Simulation summary

Experimentally, CdAs2 (tetragonal, I4122) has a formation enthalpy of -0.0605 eV/atom (298 K). MACE-MPA-0 (machine-learned potential) gives CdAs2 (Pna2_1, no. 33) a formation energy of -0.08 eV/atom. SCAN+rVV10 predicts that MgPo (F-43m, no. 216) has a formation energy of -0.59 eV/atom. MS2 gives InSbTe2 (C2/m, no. 12) (remark: doubtful: it includes the strain energy of another functional's geometry) a formation energy of -0.09 eV/atom. DFT (PBEsol) gives MoNb6TaC4 (P3m1, no. 156) a formation energy of -0.53 eV/atom. revTPSS gives AlCdCuS3 (Cm, no. 8) (remark: doubtful: it includes the strain energy of another functional's geometry) a formation energy of -0.66 eV/atom. PET-OMat-S (machine-learned potential) gives GaFe7N2 (P4/mmm, no. 123) a formation energy of -0.12 eV/atom. DFT (PBEsol) predicts that IrRb4O4 (C2/m, no. 12) has a formation energy of -1.22 eV/atom. HSE06 hybrid DFT gives Ir3MnLa2P4 (P-4m2, no. 115) a formation energy of -0.97 eV/atom.